{"formula": "Y₂Fe₆Ge₃ (yttrium iron germanide)", "sg": "P6̄2m, No. 189", "xc": "DFT-r2SCAN", "minimum Fe–Fe interatomic distance [Å]": 2.35, "distance between the nearest iron and germanium atoms [Å]": 2.49, "distance between the nearest yttrium and germanium atoms [Å]": 2.97}
{"formula": "Ni₅Te₄ (nickel telluride)", "sg": "I4/m, No. 87", "xc": "DFT-r2SCAN", "distance between the nearest nickel and tellurium atoms [Å]": 2.57}